Simulation summary

ZrO2: monoclinic ZrO2 with 1 C and 2 Si added, and 2 Zr removed, structure 16ad34 by PBEsol → energy from the start 0.13 eV
CsNO2 (P3121) by DFT (r2SCAN) → calculated band gap 2.66 eV
Li3NaO2 (Pn-3m) by rev-vdW-DF2 → net moment 0.00 μB/atom
L10 GaTi, (100) surface by r2SCAN+rVV10 → surface energy 2.16 J/m2